formula, space group, system, theory, remark, defect formation energy [eV]
H1 Li1 O1, "P4/nmm, no. 129", "neutral point defect Li_i, 48-atom supercell, elemental reference states", GGA-PBEsol, doubtful: it includes the strain energy of another functional's geometry, 0.64
Al1 Ga6 In1 Sb8, "P1, no. 1", "neutral point defect V_Sb (site 7 of 8), 32-atom supercell, elemental reference states", TM, doubtful: it includes the strain energy of another functional's geometry, 2.84